Crystal & Space group & System & Theory & Result & observed \\
\hline
hexagonal intermetallic Be$_3$Mg & P$\bar{6}$m2 & - & PBEsol & softest optical mode frequency at q = 0 (negative if unstable) 184.6 cm-1 & - \\
trigonal SnGe$_{11}$ (tin germanide) & P3m1 & - & PBE & volume 24.9 Å3/atom & - \\
tetragonal intermetallic TiMoCoAl$_5$ & P4/mmm & +1% uniaxial deformation along [100] & r²SCAN & average DOS within approximately ±0.2 eV of the Fermi level 0.614 states/eV per atom & - \\
hexagonal AlSb (aluminum antimonide) & P6$_3$/mmc & - & HSE06 & computed E$_{gap}$ 0.00 eV & AlSb (phase not stated): band gap = 1.6 eV (indirect, approximate absorption edge, optical absorption) \\
tetragonal ScMgS$_2$I & I$\bar{4}$m2 & - & PBEsol & bulk modulus B$_0$ 53 GPa & - \\
WC-type CrC & - & - & PBEsol & calculated density 6.604 g/cm3; ⟨d$_{NN}$⟩ 2.018 angstrom; cell parameter a 2.672 angstrom; c lattice constant 2.602 angstrom; mean Cr-site bond distance (CN = 6) 2.018 angstrom & - \\
orthorhombic Pb$_2$Cs$_2$Cl$_3$I$_3$ & Pmm2 & at 1 GPa & PBE & longest I–neighbour distance in the first coordination sphere 3.219 angstrom; change in cell volume -5.390 % & - \\
K2BiSbTe4 & C2/m & - & PBEsol & Hill-averaged shear modulus G$_H$ 15.98 GPa; isotropic Young's modulus in the Voigt–Reuss–Hill (VRH) scheme 40.29 GPa; ν$_H$ 0.261; longitudinal sound speed in the polycrystalline material 3.024 km/s; polycrystalline transverse sound velocity 1.720 km/s & - \\